First-principles data

Si (Fd-3m), cleavage through a sheet of interstitial Li in the (111) plane, 1.95 Li per nm² or 1 per 4 primitive cells of the plane, neutral cell, cut between atomic planes 2.36 Å apart by r2SCAN+rVV10 on r2SCAN geometries (remark: not checked against measurements) => change in unrelaxed cleavage energy per Li atom with respect to the pristine crystal -1.05 eV, σ_max of the rigid traction–separation curve (estimated at the r²SCAN peak position) 18.5 GPa, relative change in maximum cleavage stress with respect to the pristine crystal, estimated at the separation where the r²SCAN traction peaks -18.5 %